Simulation summary

Cr<sub>2</sub>InC [R3m] by DFT (PBEsol) -> lowest q = 0 optical phonon frequency ν<sub>opt</sub> (minus sign if imaginary) 94.49 cm-1
Sr<sub>2</sub>SnMg<sub>2</sub>Se<sub>5</sub> [I4mm] by MACE-MPA-0 (machine-learned potential) -> lowest q = 0 optical phonon frequency ν<sub>opt</sub> (minus sign if imaginary) -92.99 cm-1